Task: estimate the r2SCAN molecular dynamics result for the recoil ejection of HfBr from the surface of m-HfO2(-111) bearing 2.3 nm⁻² terminal and 2.3 nm⁻² bridging OH, then with Br substituted for OH at 3.1 nm⁻² (collective outward surface-normal recoil of 23.82 eV on HfBr with its co-shared ligands, 5 Hf-O, 1 Hf-Br and 1 Br-Hf substrate bonds, Hf 2.05 Å below the highest atom, 1.31 nm² cell, 0 K, one trajectory, ejecta = kicked atoms and ligands that came along, less those that separated).
Answer: kinetic energy of the departing fragment along the normal (at 127.3 fs) 1.51 eV, kinetic energy of the departing fragment along the normal (at 182.8 fs) 0.65 eV, kinetic energy of the departing fragment along the normal (at 238.3 fs) 1.87 eV and kinetic energy of the departing fragment along the normal (at 284.8 fs) 1.90 eV